When Ba6BiI3Po2 [C2/m, no. 12] is calculated with r2SCAN+rVV10, the principal EFG component Vzz at the Bi site is 7.41 ×10²¹ V/m², the EFG asymmetry (Bi) is 0.05, the magnitude of the Bi quadrupole coupling constant is 75.6 MHz, the Bi NQR frequency ν_NQR (highest line) is 12.6 MHz, the principal EFG component Vzz at the Po site is 8.07 ×10²¹ V/m² and the EFG asymmetry (Po) is 0.02. We ran r2SCAN meta-GGA on Al9Mg5 [R-3m, no. 166] and found that its bare Drude plasma energy is 6.03 eV, its lowest principal unscreened plasma frequency is 5.77 eV, its lowest plasmon energy is 13.86 eV, its −ε1/ε2 at 633 nm is 1.4, its solar absorptivity of the opaque material is 15 % and its daylight transmission at 10 nm thickness is 12 %. We ran r2SCAN meta-GGA on NaNp2F9 [Pnma] and found that its effective DOS Nv (T = 300 K) is 1e+21 cm^-3, its energy separation to the next valence band of the same spin is 0.00 eV and its splitting between the highest spin-up and highest spin-down valence states is 2.59 eV. When ZnSnAs2 [R3m] is calculated with r2SCAN+rVV10, the DOS(EF) is 0.017 per eV per atom. We ran r2SCAN meta-GGA on As4InSiZn2 [I-42m, no. 121] and found that its nearest-neighbour bond length d(Si–As) is 2.37 angstrom, its nearest-neighbour bond length d(Zn–As) is 2.45 angstrom and its nearest-neighbour bond length d(In–As) is 2.63 angstrom. When AlAuS2 [Cmme, no. 67] is calculated with r2SCAN+rVV10, the me*[010] is 0.22 mₑ, the electron effective mass along a is 0.50 mₑ and the electron effective mass along [001] is 1.4 mₑ. We ran r2SCAN meta-GGA on C2HfZr2 [C2/c, no. 15] and found that its principal EFG component Vzz at the Hf site is -18.3 ×10²¹ V/m², its EFG asymmetry (Hf) is 0.34, its magnitude of the Hf quadrupole coupling constant is 1489 MHz, its Hf NQR frequency ν_NQR (highest line) is 315 MHz, its principal EFG component Vzz at the C site is -0.43 ×10²¹ V/m² and its EFG asymmetry (C) is 0.22. When Mg2RuGe [P63/mmc] is calculated with r2SCAN meta-GGA, the 450 nm reflectance is 41 %, the 550 nm reflectance is 48 %, the 633 nm reflectance is 51 % and the 650 nm reflectance is 52 %. We ran r2SCAN meta-GGA on PtRu2Sc8 [Imm2, no. 44] and found that its principal EFG component Vzz at the Ru site is 8.86 ×10²¹ V/m², its EFG asymmetry (Ru) is 0.22, its magnitude of the Ru quadrupole coupling constant is 98.5 MHz and its Ru NQR frequency ν_NQR (highest line) is 29.3 MHz. We ran r2SCAN meta-GGA on AlAuPd [Cmcm, no. 63] and found that its PDOS(EF) of palladium 4d orbitals per eV per atom of Pd is 0.19, its PDOS(EF) of gold 5d orbitals per eV per atom of Au is 0.073 and its PDOS(EF) of aluminum 3p orbitals per eV per atom of Al is 0.28. When CdCu2Yb5 [I4/mcm, no. 140] is calculated with r2SCAN meta-GGA, the bulk elastic modulus is 39 GPa. We ran r2SCAN meta-GGA on Al5Ru4Zn [P4/mmm, no. 123] and found that its average interband ε₂ between 800 and 2500 nm is 25.